Calculated properties

Task: estimate the ωB97M-V/SMD//B3LYP-D4 result for the aqueous cleavage of the Si-O bond of SiF3-OAl(OH)3⁻ (a cluster model of a silicate of Al) by acid hydrolysis with H3O⁺ (3 further explicit waters, etchant at 1 mol/L, associative path) (remark: this method missed its lab check; includes the metal's uptake of water; the metal may hold too few waters; forms with a further bridge, which can be much lower, were left out).
Answer: Gibbs energy of the reactant complex relative to the separated reactants (25 °C) -14.7 kJ/mol, Gibbs energy of the first transition state relative to the separated reactants (Si-O forms and H transfer, 25 °C) 19.9 kJ/mol, Gibbs energy of the first intermediate relative to the separated reactants (adduct, 25 °C) -8.9 kJ/mol, Gibbs energy of the second transition state relative to the separated reactants (H transfer, 25 °C) 17.3 kJ/mol, Gibbs energy of the second intermediate relative to the separated reactants (adduct, 25 °C) 2.4 kJ/mol and Gibbs energy of the third transition state relative to the separated reactants (Si-O breaks, 25 °C) 28.6 kJ/mol

Task: estimate the binary-encounter-Bethe (BEB) theory on G0W0 levels//ωB97X-D3(BJ) result for gaseous Ru(iPrCp) (name: (isopropylcyclopentadienyl)ruthenium) (remark: not checked against measurements).
Answer: electron-impact ionization rate coefficient (Maxwellian electrons, kT = 2 eV) 3.4e-15 m³/s, electron-impact ionization rate coefficient (Maxwellian electrons, kT = 3 eV) 1.6e-14 m³/s, electron-impact ionization rate coefficient (Maxwellian electrons, kT = 5 eV) 6.6e-14 m³/s and electron-impact ionization rate coefficient (Maxwellian electrons, kT = 10 eV) 2.6e-13 m³/s

Task: estimate the PBEsol (partly with r²SCAN force constants) + T-matrix and Boltzmann transport result for an interstitial C atom (Cᵢ) in monoclinic gallium(III) oxide (charge +4, no free-carrier scattering, 1e20 defects/cm³, averaged over directions) (remark: the same calculation in r2SCAN missed its lab check on dopants that give free carriers; the defect's scattering is probably a little low; rough, as a distortion around the defect is nearly unstable).
Answer: lattice thermal conductivity at 300 K (with only the defect's force-constant change, as if it had no mass) 8.76 W/(m K)

Q: What does one-shot HSE06 on r²SCAN+rVV10 orbitals and geometries give for an unsupported (001) nanosheet comprising 6 cationic layers of m-HfO₂ (P21/c) (2×1 cell, bare, doped with 1 Mg for Hf and 1 O vacancy per 53 Å² cell, dopants in the outermost cation layer) (remark: not checked against measurements)?
A: The solution energy (taking up rock-salt MgO and giving off monoclinic HfO2) is 0.016 eV per Mg.

Task: estimate the HSE06 on r²SCAN geometries result for an O atom (bonded to 3 Ga at 1.84 to 1.93 Å) (the higher in coupling of 2 such) in amorphous Ga-Zn oxide (Ga:Zn = 2:1) (defect-free, quenched sample 5) (remark: such values missed their lab check; a learned potential made the glass).
Answer: quadrupole coupling C_Q of ¹⁷O 6.00 MHz

Task: estimate the HSE06 result for the complex formed by a Sc-on-Al substitution and a N monovacancy (ScAl–VN) in aluminum nitride (charge -1, spin 1, about Cs symmetry, nucleus: Al with 4 N at 1.89 to 1.90 Å, 4.84 Å from the atom with the most spin).
Answer: quadrupole coupling eQVzz/h of ²⁷Al 1.75 MHz, field-gradient asymmetry η 0.04, net spin on the atom (in its Voronoi cell) 0.008 electrons, net s spin on the atom (in its PAW sphere) 0.002 electrons, net p spin on the atom (in its PAW sphere) 0.003 electrons and net d spin on the atom (in its PAW sphere) 0.001 electrons

Q: What does PBE0-D3(BJ)/SMD//B3LYP-D4 give for the aqueous cleavage of the Ge-H bond of Ge(SiH3)3-H (a cluster model of SiGe) by HF2⁻ with NH4⁺ (3 further explicit waters, etchant at 1 mol/L, its parts already together, direct path with no adduct) (remark: this method missed its lab check; ωB97M-V's barriers for Ge and SiGe are far above those from measured etch rates)?
A: The Gibbs energy barrier at 25 °C (largest rise from the reactants or any minimum reached first) is 136.7 kJ/mol and the log10 of the Eyring rate per bond in s⁻¹ (25 °C, 1 mol/L of preassociated etchant) is -11.2.

Q: What does rev-vdW-DF2//r²SCAN+rVV10 give for the reaction GeH4(g) + H* → GeH3* + H2(g) (exchange with a surface group; the molecule's Ge atom gives one of its own H atoms to the leaving group, and takes the surface's) at a surface Sn atom next to Ge on hydrogen-passivated germanium (001) surface with 2×1 periodicity (2.56 nm² cell) (remark: not checked against measurements)?
A: The activation barrier (from the adsorbed state) is 1.93 eV, the transition-state energy (relative to the separated reactants) is 1.75 eV and the overall barrier (largest rise from any state to a later one, desorption included) is 1.93 eV.